DFT results

Compound & Case & Functional & Net spin on the atom (in its Voronoi cell) [electrons] \\
\hline
aluminum nitride & Hf at the Al position next to O at the N position, charge -1, spin 1/2, about Cs symmetry, nucleus: Hf with 1 O at 2.08 Å and 4 N at 2.09 to 2.84 Å, part of the defect and with the most spin & r²SCAN on HSE06 geometries & 0.402 \\